{"compound": "Bi3AsSe2", "space_group": "C2/c, no. 15", "method": "PBEsol", "magnetic moment [μB per atom]": 0.0}
{"compound": "Sr4Zn3Si5", "space_group": "P-6m2", "method": "r²SCAN", "magnetic moment [μB per atom]": 0.0}
{"compound": "TaNb4C4", "space_group": "I4/m, no. 87", "method": "r2SCAN+rVV10", "magnetic moment [μB per atom]": 0.0}
{"compound": "Ni7As", "space_group": "Fm-3m, no. 225", "method": "r²SCAN", "magnetic moment [μB per atom]": 0.5}